compound, space group, system, functional, total spin moment ms of the cell [μ_B], largest atomic spin magnetic moment [μ_B]
O6RuSr2Zn, C2/m, "Hg(Zn), 1 out of 4", hybrid DFT (HSE06), 8.001, 1.466